First-principles data

| Compound | System | Theory | Remark | Result |
|---|---|---|---|---|
| unsupported 8-cation-layer HfO2 (-101) slab cleaved from the monoclinic P21/c phase | bare | r2SCAN on r2SCAN+rVV10 geometries | not checked against measurements | surface energy (mean of both faces) 1.62 J m⁻²; energy measured from that of the bulk P21/c monoclinic structure 437.3 meV per cation; absolute electrostatic potential energy difference between the vacuum regions on either side of the slab 0.01 eV |
| a free-standing (-101) film of 8 cation layers cut from monoclinic (P21/c) ZrO2 | with 4 H2O taken up on each face per 35 Å² cell | one-shot HSE06 on r2SCAN+rVV10 orbitals and geometries | the same calculation in r2SCAN+rVV10 missed its lab check | surface energy (mean of both faces, relative to the crystal and free H2O at 0 K) -0.38 J m⁻²; reaction energy per H2O taken up by the bare film (negative if exothermic) -0.965 eV |